1. Mo$_5$V$_4$ (#12), neutral vanadium vacancy (Vac$_{\mathrm{V}}$) (site 1 of 2), 36-atom host supercell, V-rich regime: GAM (remark: doubtful: it includes the strain energy of another functional's geometry) formation energy 5.04 eV
2. Zr6FeBi2 (P31m), neutral Zr vacancy (14-fold site), 27-atom cell, from the pure elements: r2SCAN+SOC (remark: doubtful: it includes the strain energy of another functional's geometry) formation energy 2.82 eV
3. Zn$_5$HgTe$_6$ (#115), neutral Zn vacancy (V$_{\mathrm{Zn}}$) (site 2 of 3), 24-atom cell, chemical potentials of the pure elements: DFT-PBEsol formation energy 2.31 eV
4. W4IrCuAl10 (P4/mmm), neutral Cu-on-W antisite (site 2 of 3), 32-atom cell, from the pure elements: DFT-r2SCAN formation energy -0.24 eV
5. GaInZnSe$_3$Te (#1), neutral Ga antisite on the Te site (Ga$_{\mathrm{Te}}$), 35-atom cell, chemical potentials of the pure elements: DFT (LDA) (remark: doubtful: it includes the strain energy of another functional's geometry) formation energy 2.16 eV
6. SnSi$_2$Ge$_3$ (#186), neutral Ge vacancy (V$_{\mathrm{Ge}}$) (next to 4 Si), 36-atom cell, chemical potentials of the pure elements: MACE-MPA-0 (machine-learned potential) formation energy 2.12 eV
7. Ga$_4$Cu$_5$Mg$_2$ (#69), neutral Cu vacancy (V$_{\mathrm{Cu}}$) (site 3 of 3), 33-atom cell, chemical potentials of the pure elements: DFT-PBEsol formation energy 0.71 eV
8. Cd3Zn2Se4Te (R3m), neutral Zn vacancy (next to 4 Se), 40-atom cell, from the pure elements: DFT-r2SCAN formation energy 3.22 eV